Computed values

According to HSE06+D3, Ga$_{4}$S$_{4}$TeSe in No. 8 (in the unit cell of Al$_{4}$S$_{4}$TeSe) has an average distance from each atom to its closest neighbor of 2.331 Å and a mean first-shell distance at the Ga site of 2.369 Å. According to r²SCAN, In3Ga2BP6 in P3m1 (on the lattice of In3Ga2BAs6) has an average distance from each atom to its closest neighbor of 2.408 Å and a mean first-shell distance at the P site of 2.498 Å. According to r2SCAN+D3(BJ), NbWMoSe$_{6}$ in No. 8 ((010) in-plane biaxial strain of -3%, no out-of-plane cell relaxation) has an average distance from each atom to its closest neighbor of 2.516 Å, a min. Mo–1NN distance of 2.518 Å and a longest Mo–neighbour distance in the first coordination sphere of 2.523 Å. According to HSE, Li$_{3}$AuI$_{4}$ in No. 38 (in the unit cell of Li$_{3}$AgI$_{4}$) has an average distance from each atom to its closest neighbor of 2.788 Å and an average distance from the Au site to its 4 nearest neighbors of 2.822 Å. At the r2SCAN+D3(BJ) level, Pt3TeS3Se2 in P3m1 (-3% biaxial strain in the (0001) plane, other dimensions held) shows an average distance from each atom to its closest neighbor of 2.443 Å, a min. Pt–1NN distance of 2.401 Å and a longest Pt–neighbour distance in the first coordination sphere of 2.593 Å. At the r²SCAN level, Ga$_{4}$Al$_{2}$As$_{3}$Bi$_{3}$ in No. 156 (+1.8% [11$\bar{2}$0]/[0001] shear strain) shows an average distance from each atom to its closest neighbor of 2.543 Å, a min. Bi–1NN distance of 2.661 Å and a longest Bi–neighbour distance in the first coordination sphere of 2.746 Å. At the GGA-PBEsol level, FeRhPt in No. 107 (+1.2% [001]/[100] shear strain) (remark: not the ground state) shows an average distance from each atom to its closest neighbor of 2.569 Å, a min. Pt–1NN distance of 2.613 Å and a longest Pt–neighbour distance in the first coordination sphere of 2.779 Å. According to GGA-PBEsol, ReCo$_{3}$ in No. 194 (in the unit cell of ReIr$_{3}$) has an average distance from each atom to its closest neighbor of 2.585 Å and an average distance from the Co site to its 12 nearest neighbors of 2.723 Å. According to HSE06+D3, InSiS$_{3}$ in No. 162 (+3% axial strain along [1$\bar{1}$00] at fixed cross-section) has an average distance from each atom to its closest neighbor of 2.239 Å, a min. Si–1NN distance of 2.131 Å and a longest Si–neighbour distance in the first coordination sphere of 2.241 Å. At the r²SCAN level, Ni2B in I4/mcm (+6.75% shear strain between [001] and [100]) shows an average distance from each atom to its closest neighbor of 2.061 Å, a min. B–1NN distance of 2.061 Å and a longest B–neighbour distance in the first coordination sphere of 2.164 Å. According to HSE, NiCdF$_{6}$ in No. 148 (+2% axial strain along [0001] at fixed cross-section) has an average distance from each atom to its closest neighbor of 1.834 Å, a min. F–1NN distance of 1.774 Å and a longest F–neighbour distance in the first coordination sphere of 1.774 Å. At the GGA-PBEsol level, TiFe$_{2}$Al in No. 123 ((100) in-plane biaxial strain of -2.25%, no out-of-plane cell relaxation) shows an average distance from each atom to its closest neighbor of 2.456 Å, a min. Fe–1NN distance of 2.454 Å and a longest Fe–neighbour distance in the first coordination sphere of 2.464 Å.